Compound, Symmetry, System, Theory, ΔEf [eV]
CaPd6Cu6, C2/m, "neutral Cu vacancy (site 1 of 2), 26-atom cell, from the pure elements", PBEsol, 1.40